Calculated properties

## YAu5 (space group P-62m)
r2SCAN results
Drude plasma energy (mean over directions): 5.736 eV
Drude plasma energy (in the basal plane): 5.230 eV
Drude plasma energy (along c): 6.633 eV
resistivity times mean free path, ρλ (mean over directions): 12.87 10⁻¹⁶ Ω m²
resistivity times mean free path, ρλ (in the basal plane): 14.51 10⁻¹⁶ Ω m²
resistivity times mean free path, ρλ (along c): 10.50 10⁻¹⁶ Ω m²

## Si3C2Ge (space group I-4m2), biaxial ε_∥ = -1.5%, (100) plane
HSE06 results
density of states within about 0.2 eV of the Fermi level: 0.123 states/eV per atom
energy relative to the unstrained cell: 2.231 meV/atom
mean in-plane stress, positive in tension: -3.444 GPa

## La6Pb3O2 (space group I4/mmm)
PBEsol results
volume: 28.6 Å³/atom

## InGa5NPBi4 (space group Pmm2)
SG4 results
volume: 25.9 Å³/atom

## WC-type MoP, shear strain of +1.5% between the [11-20] and [1-100] directions
r2SCAN results
mean distance to the nearest neighbour: 2.449 Å
shortest distance from Mo to its first shell of neighbours: 2.449 Å
longest distance from Mo to its first shell of neighbours: 2.458 Å

## Sc2YAl2N5 (space group R3m), under biaxial strain of +3% in the (0001) plane, other dimensions fixed
LDA results
energy relative to the unstrained cell: 29.63 meV/atom
mean in-plane stress, positive in tension: 14.76 GPa

## Cu4Sn (space group I4/m)
r2SCAN results
volume: 13.5 Å³/atom

## W4Se3S3Te2 (space group P1)
HSE06+D3(BJ) results
calculated band gap: 1.08 eV

## Ag3AlB8 (space group P6/mmm)
PBEsol results
remark: without LO-TO splitting
highest zone-center phonon: 810 cm-1

## LaCr2SiGeC (space group P4mm)
r2SCAN results
magnetic moment: 0.58 μB/atom

## WAlN2 (space group P3m1)
PBEsol results
bulk modulus: 253 GPa

## W2Cr3Fe (space group Amm2)
PBEsol+SOC results
magnetic moment: 0.36 μB/atom